Calculated properties

Within r2SCAN with HSE06 band edges, the O self-interstitial in WO3 (tungstia) (space group P21/c, No. 14) (growth conditions giving the lowest defect formation energy) is found to have a formation energy with the Fermi level at midgap of 2.71 eV.
Within r2SCAN with HSE06 band edges, a vacancy on the Se sublattice in S2Sc2Se (space group Immm, No. 71) (growth conditions giving the lowest defect formation energy) (remark: further charges may be stable) is found to have a formation energy with the Fermi level at midgap of 1.26 eV.
Within r2SCAN with HSE06 band edges, a Nb-for-Hf substitution in Cu2HfTe3 (space group C2/m, No. 12) (growth conditions giving the lowest defect formation energy) is found to have a formation energy with the Fermi level at midgap of 0.86 eV.
Within r2SCAN+rVV10 with HSE06 band edges, Co on In's site in InAl3Sb4 (space group P-43m) (in the growth that favours it most) is found to have a formation energy with the Fermi level at midgap of 1.61 eV.
A vacancy on the In sublattice in wurtzite indium monoantimonide (growth conditions giving the lowest defect formation energy) was studied in r2SCAN+rVV10 with HSE06 band edges (remark: further charges may be stable), where its formation energy with the Fermi level at midgap equals 2.27 eV.
A Cl-for-S substitution in AuInS (space group P21/c, No. 14) (growth conditions giving the lowest defect formation energy) was studied in r2SCAN with HSE06 band edges (remark: further charges may be stable), where its formation energy with the Fermi level at midgap equals 0.50 eV.
A vacancy on the Se sublattice in AgBaScSe3 (space group P21/m, No. 11) (crystallographic site 2e at (0.73, 0.25, 0.95), synthesis conditions most favoring the defect) was studied in r2SCAN+rVV10 with HSE06 band edges (remark: further charges may be stable), where its formation energy with the Fermi level at midgap equals 1.94 eV.
Within r2SCAN with HSE06 band edges, a vacancy on the Rh sublattice in orthorhombic lanthanum rhodium oxide (growth conditions giving the lowest defect formation energy) (remark: further charges may be stable) is found to have a formation energy with the Fermi level at midgap of 0.53 eV.